Simulation summary

outward diffusion of N at the Co/Si-terminated CoSi(100) surface, the most weakly bound atom of an adsorbed layer of 5.1 N atoms/nm² (4 per cell), with the others left on the surface, from its most stable site up to 2.15 Å deep to that on the surface by RPBE on rescaled rev-vdW-DF2 geometries (remark: not checked against measurements; magnetic, but relaxed without spin; the saddle leads to a state with a displaced host atom) -> overall ΔE‡ (no ZPE correction) 0.23 eV
rupture of the Hf–N bond of HfF₃-NH₂ (a molecular model of the oxidised surface of hafnium nitride) by the HF₂⁻ anion in water, 1 M etchant, 3 more waters treated explicitly, bond from the metal to the incoming group forms first by r2SCAN-D4/SMD//B3LYP-D4 (remark: this method missed its lab check; the metal has fewer neighbors than in many solids, so may react far more easily than its film; the metal may hold too few waters; ωB97M-V's barriers on metals are below measured ones) -> ΔG‡(25 °C, largest rise from reactants or any earlier minimum) 44.6 kJ/mol, log10 of the Eyring rate constant per bond (s⁻¹) at 25 °C and 1 M etchant 5.0
rupture of the Si–F bond in Si(OH)F₂-F by hydrolysis in aqueous medium with HF as promoter, with 3 extra explicit water molecules and 1 M etchant, via an associative route by PBE0-D3(BJ)/SMD//B3LYP-D4 (remark: this method missed its lab check) -> Gibbs free energy of the reactant complex relative to the separated reactants at 25 °C 19.7 kJ/mol, G(TS1) − G(separated reactants) for Si–O formation at 25 °C 33.2 kJ/mol
monoclinic ZrO2 (P21/c), vacancy on O's site, fourfold O site, neutral, 1e20 defects/cm³, averaged over directions by HSE06 (partly with r2SCAN force constants) + T-matrix and Boltzmann transport (remark: the same calculation in r2SCAN missed its lab check; the host's anharmonic force constants fit less well than usual; a lower structure may have been missed; this charge state may not be the stable one) -> loss of lattice thermal conductivity (LTC) at room temperature 4.1 %, thermal resistivity increment ΔW (300 K) 4.1 m K/kW
O vacancy with 2 H added, near the interface between amorphous HfO₂ and the amorphous SiO₂ beneath it (model 2), 0.3 Å deep in a-HfO₂, measured from interface 1 by HSE06 (remark: one site in one model; a lower structure may be missing; the passivant doesn't stay bonded at the defect; includes a wider rearrangement of the stack; an unsure charge correction; not checked against measurements) -> energy released on binding 2 free H atoms, for EF = E_VBM of amorphous HfO₂ 10.24 eV
amorphous In-Ga-Zn oxide (In:Ga:Zn = 1:1:2), O vacancy (charge +2) by r2SCAN (remark: not checked against measurements; a learned potential made the glass; without the cell's charged background, about 0.2 eV higher per unit of positive charge; with the core hole its sign may differ; some sites aren't minima in HSE06; most sites include a lasting rearrangement of the glass) -> initial-state O 1s binding energy shift (averaged over O atoms within 4 Å of the defect, relative to the same atoms in the defect-free structure, mean of 35 sites) 0.21 eV, initial-state O 1s binding energy shift (averaged over O atoms within 4 Å of the defect, relative to the same atoms in the defect-free structure, minimum of 35 sites) -0.36 eV, maximum over 35 defect sites of the mean initial-state O 1s core-level binding-energy shift of O atoms within 4 Å of the defect, relative to the same atoms without the defect 0.47 eV
pristine β-Si₃N₄(0001), N atom (bonded to N and O) of intact adsorbed N2O, coverage 0.67 × 10¹⁴ cm⁻² by r2SCAN on r2SCAN+rVV10 geometries (remark: the surface is metastable, as it has a lower form) -> initial-state Bader charge of N (no core hole) 0.23 e
α-cristobalite SiO2(101) with 4.9 Cl per nm², etch step (*O)3SiCl + HF(g) + NH3(g) → (*O)2SiClF + *OH + NH3(g) (HF breaking the Si-O back bond, with NH3 as the proton's relay), 1.63 nm² cell by rev-vdW-DF2//r2SCAN+rVV10 (remark: r2SCAN+rVV10 missed its lab check on barriers) -> ΔE‡ relative to the adsorbed reactants 0.66 eV, energy of the transition state with respect to the infinitely separated reactants -0.28 eV, reverse barrier from the adsorbed products 0.15 eV
(Mg, W)-codoped t-Hf₀.₅Zr₀.₅O₂ (P42/nmc) with dopants on 6.25% and 6.25% of cation sites, respectively, zero stress, one Hf₁₄Zr₁₄Mg₂W₂O₆₄ special quasirandom structure (SQS) by r2SCAN+rVV10 (remark: the tetragonal cell is distorted, and is tetragonal only on average) -> cell volume normalized per cation site 33.53 Å3
the aqueous cleavage of the Si-O bond of Si(OH)3-OSO2OH (a cluster model of SiO2 in sulfuric acid) by H3PO4 with H3O⁺, 3 further explicit waters, etchant at 1 mol/L, its parts already together, associative path by ωB97M-V/SMD//B3LYP-D4 (remark: this method missed its lab check) -> ΔG‡(25 °C, largest rise from reactants or any earlier minimum) 41.3 kJ/mol, lg(k/s⁻¹) per bond from Eyring theory at 25 °C and c(preassociated etchant) = 1 mol/L 5.6
α-In₂Se₃-type monolayer GaInTe₃ (Te-Ga-Te-In-Te, bottom to top), polarization-flipped form with the fourfold metal on top, at the lattice of the polar form with the fourfold metal at the bottom by LDA (remark: not checked against measurements; the gap closes away from the polar form, so it's sensitive to the k-mesh; the reversed form is unstable) -> energy measured from that of the polar configuration 297.80 meV per 5-atom cell
surface-bound Al(CH₃CH(CH₂)CH₃)2(acac) on RuAl(110) terminated by both aluminum and ruthenium atoms, acac: acetylacetonate by r2SCAN+rVV10//rev-vdW-DF2 (remark: the same calculation in rev-vdW-DF2 missed its lab check on binding energies; the slab's lower magnetic state isn't used) -> ΔG of adsorption at 200 °C and a pressure of 10 Pa, harmonic adsorbate model -1.30 eV, ΔG of adsorption at 300 °C and a pressure of 10 Pa, harmonic adsorbate model -0.92 eV, ΔG of adsorption at 400 °C and a pressure of 10 Pa, harmonic adsorbate model -0.56 eV
bare monoclinic HfO2(-111), surface O atom (bonded to 3 Hf, and to Mg of the adsorbate; 0.6 Å below the adsorbate-free surface's top heavy atom; one of 2 alike) beside intact adsorbed MgCp2, coverage 0.76 per nm² by PBEsol ΔSCF on r2SCAN+rVV10 geometries (remark: its lab check passed, but had no case like this; partly dissociated, with a bond stretched by over 18%) -> O 1s BE (vs. E_vac of the adsorbate-free surface, one-point calibration to experiment) 535.31 eV, XPS chemical shift of O 1s from the substrate component -0.34 eV
gas-phase reaction Si(CH₃)(OCH₃)₃ + CH₃OH → Si(OCH₃)₄ + CH₄ by transition-state theory with Eckart tunneling on PBE0-D3(BJ)//ωB97X-D3(BJ) (remark: the same calculation in ωB97M-V missed its lab check on rates) -> log₁₀ of the second-order rate constant (cm³ molecule⁻¹ s⁻¹) in the infinite-pressure limit at 100 °C -37.3, log₁₀ of the second-order rate constant (cm³ molecule⁻¹ s⁻¹) in the infinite-pressure limit at 200 °C -32.8, log₁₀ of the second-order rate constant (cm³ molecule⁻¹ s⁻¹) in the infinite-pressure limit at 300 °C -29.8, log₁₀ of the second-order rate constant (cm³ molecule⁻¹ s⁻¹) in the infinite-pressure limit at 400 °C -27.6
orthorhombic Pt1 Si1 (Pnma, no. 62), MnP-type, b < a < c, (101)[010] shear, all other stress components relaxed by r2SCAN (remark: in r2SCAN the structure is unstable, or nearly so, even before it's strained) -> relative volume change at 15.4% shear strain 2.2 %, relative volume change at 17.5% shear strain 3.0 %, relative volume change at 21% shear strain 4.5 %
rock-salt GaN co-doped with 4.17 at.% Be and 4.17 at.% Sn (cation basis), zero stress, one Ga₄₄Be₂Sn₂N₄₈ special quasirandom structure (SQS) by r2SCAN+rVV10 -> average AIM (Bader) charge of Ga 1.76 e, average AIM (Bader) charge of Sn 2.26 e, average AIM (Bader) charge of Be 1.73 e, average AIM (Bader) charge of N -1.78 e
cubic Ni3 Si1 (Pm-3m, no. 221), Osᵢ diffusion by r2SCAN -> Bader charge on Os in the most stable configuration -0.67 e, local magnetic moment on Os in the most stable configuration 0 Bohr magnetons, ground-state relaxation volume 23.7 Å3, minimum Os-Ni distance in the ground state 2.47 Å, minimum Os-Si distance in the ground state 2.51 Å
aqueous conversion of [Y(C6H4O7)(H2O)5]⁻ (dodecahedral, singlet, ligand bound by 1 alcohol O and 2 carboxyl O) to [Y(C6H5O7)(OH)(H2O)4]⁻ (dodecahedral, singlet, ligand bound by 1 alcohol OH and 2 carboxyl O, protonated at coordinated alcohol O), balanced by liquid water; ligand, in any protonation state: citrate by LC-ωPBE-D3(BJ)/SMD//B3LYP-D4 with no outer waters (remark: not checked against measurements) -> standard Gibbs energy difference (products − reactants) at 25 °C -2.2 kJ/mol
one Pb atom on free-standing graphene with a divacancy whose 4 rim atoms are replaced by O by HSE06+rVV10 on r2SCAN+rVV10 geometries (remark: the same calculation in r2SCAN+rVV10 missed its lab check; the highest hop lies on one face, not in the crossing) -> energy at the penetration transition state, referenced to the free atom 1.35 eV, saddle-point energy for permeation through the sheet, relative to an adatom on the pristine sheet 1.81 eV
hydrogen interstitial (H_i) in amorphous Sn-Zn oxide with Sn:Zn = 1:2 by r2SCAN (remark: a learned potential made the glass; not checked against measurements; in r2SCAN it would probably ionise first at some sites) -> σ of the lowest single-hop Em over sites (H transfer from metal to metal, charge -1) 0.35 eV
an O vacancy near the interface of amorphous Al2O3 on monolayer WSe2, 3.8 Å into the amorphous Al2O3 from interface 2, at a site bonded to 3 Al by HSE06+D3(BJ) (remark: one site in one model; a nearby site is lower; a lower state of another sort isn't counted; not converged with the cell's size; a lower structure may be missing; this method missed its lab check; includes rebonding) -> offset ΔQ of the potential energy minima in the configuration coordinate diagram, +2/0 10.8 amu^½ Å
fluorinated rutile SnO2(110), with 9.3 F per nm², reaction Sn* + F* + iPrOH(g) → Sn(OiPr)* + HF(g) at a top Sn atom (originally bonded to 5 O and 1 F), 1.29 nm² cell by rev-vdW-DF2//r2SCAN+rVV10 (remark: not checked against measurements; a state may be metastable; sensitive to the slab's thickness) -> energy of reaction for ligand uptake 0.07 eV
clean Ir(111), Si atom (bonded to 2 C and 2 Cl) of intact adsorbed SiMe2Cl2, coverage 0.98 × 10¹⁴ cm⁻² by RPBE ΔSCF on r2SCAN+rVV10 geometries (remark: not checked against measurements; at best metastable, as a reacted form is lower) -> core-level Si 2p3/2 binding-energy shift (relative to Si bonded to 2 C and 2 Cl in gaseous SiMe2Cl2, after adding the adsorbate-free surface's work function) -0.93 eV
activated complex through which Co(CH₂CHCH₂)(CO)₃ and TiCl₄ exchange ligands in the gas phase to form CoCl(CO)₃ and Ti(CH₂CHCH₂)Cl₃, singlet pathway, elementary step 1 of 2 by ωB97X-D3(BJ) -> Co-C bond length (bond that breaks during the reaction) 2.01 Å, MBO of the Co–C bond that breaks in the reaction 0.92, Ti-Cl bond length (bond that breaks during the reaction) 2.17 Å, MBO of the Ti–Cl bond that breaks in the reaction 1.12, separation of the cobalt and chlorine atoms between which the reaction forms a bond 3.23 Å, cobalt-chlorine bond order from Mayer analysis for the bond that the reaction forms 0.05